{"compound": "monoclinic yttrium scandium gallium nitride Y2ScGaN4", "space_group": "C2/m, no. 12", "system": "neutral yttrium interstitial (Y_i), relative to the pure elements, supercell of 32 atoms", "method": "DFT-r2SCAN", "remark": "doubtful", "E_form [eV]": 3.73}
{"compound": "monoclinic intermetallic TaPd2Au6", "space_group": "C2/m, no. 12", "system": "(001) surface plane, 12.2 Å thin film", "method": "MS-B86bl", "remark": "doubtful: it includes the strain energy of another functional's geometry", "surface energy γ [J m-2]": 1.13}
{"compound": "cubic intermetallic TiRh3", "space_group": "Pm-3m, no. 221", "system": "germanium replacing titanium (GeTi), on 1 of 8 sublattice sites", "method": "MS-B86bl", "mean density of states in a window of roughly ±0.4 eV centred on EF [states/eV per atom]": 0.800}
{"compound": "CaGa2SiN4", "space_group": "I-42m", "method": "PET-OMat-S (machine-learned potential)", "remark": "without LO-TO splitting", "ω_max(Γ) [1/cm]": 793}
{"compound": "tetragonal intermetallic AgIn5", "space_group": "P4/mmm, no. 123", "system": "cadmium replacing indium (CdIn) (site 3 of 3), on 1 of 20 sublattice sites", "method": "r2SCAN+SOC", "mean density of states in a window of roughly ±0.4 eV centred on EF [states/eV per atom]": 0.416}
{"compound": "monoclinic magnesium cadmium zinc telluride MgCdZn3Te5", "space_group": "Cm, no. 8", "system": "(010) surface plane, 8.8 Å thin film", "method": "HISS+SOC", "calculated lowest direct bandgap [eV]": 2.827}
{"compound": "tetragonal intermetallic Rh4Pt", "space_group": "I4/m, no. 87", "method": "PET-OMat-S (machine-learned potential)", "c44 [GPa]": 157.7, "νH": 0.271, "longitudinal sound speed in the polycrystalline material [km s⁻¹]": 5.483, "polycrystalline transverse sound velocity [km s⁻¹]": 3.074, "elastic-constant Debye temperature TD [K]": 419.3}
{"compound": "Mo3W5Cr", "space_group": "Imm2", "method": "HISS", "remark": "doubtful: it includes the strain energy of another functional's geometry", "enthalpy of mixing ΔH_mix from the I4/mmm end members Mo8Cr and W8Cr [meV atom⁻¹]": -12.18}
{"compound": "orthorhombic rhodium platinum germanide RhPtGe2", "space_group": "Pmn21, no. 31", "method": "r2SCAN+rVV10", "remark": "doubtful: it includes the strain energy of another functional's geometry", "heat of formation [eV atom⁻¹]": -0.58}
{"compound": "Ni5CuGe2", "space_group": "Pbam", "system": "neutral Ni-on-Cu antisite, 32-atom cell, from the pure elements", "method": "PET-OMat-S (machine-learned potential)", "E_form [eV]": -0.36}
{"compound": "MgZrRhNi", "space_group": "F-43m", "method": "AM05", "mean density of states in a window of roughly ±0.4 eV centred on EF [states/eV per atom]": 0.667}
{"compound": "Sr3Sn4Sb", "space_group": "I4/mcm", "system": "neutral Sb-on-Sn antisite, 32-atom cell", "method": "DFT-PBEsol", "average nearest-neighbor outward relaxation at the defect site [Å]": 0.083, "max. displacement of host atoms [Å]": 0.126}